Calculated properties

Cd₃BeSe₄ (P4̄3m) / TASK / computed excess of the least direct gap over the band gap in TASK: 0.00 eV
anatase TiO2 (I41/amd) / TASK / computed excess of the least direct gap over the band gap in TASK: 0.32 eV
NaZnAlS3 (Pmn21) / TASK / computed excess of the least direct gap over the band gap in TASK: 0.06 eV
InTaO₃ (R3̄) / TASK / computed excess of the least direct gap over the band gap in TASK: 0.49 eV
SrSc₂O₄ (Pnma) / TASK / computed excess of the least direct gap over the band gap in TASK: 0.00 eV
ZnAl₄As₄S (R3m) / TASK / computed excess of the least direct gap over the band gap in TASK: 0.31 eV
InPS₄ (I4̄) / TASK / computed excess of the least direct gap over the band gap in TASK: 0.00 eV
Mg₃N₂ (Pbcn) / TASK / computed excess of the least direct gap over the band gap in TASK: 0.00 eV
ZnTeO₃ (Pnma) / TASK / computed excess of the least direct gap over the band gap in TASK: 0.12 eV
Sc2S3 (R-3c) / TASK / computed excess of the least direct gap over the band gap in TASK: 0.19 eV
WSi₂As₄ (P6̄m2) / TASK / computed excess of the least direct gap over the band gap in TASK: 0.00 eV
TiSnO3 (P6322) / TASK / computed excess of the least direct gap over the band gap in TASK: 0.27 eV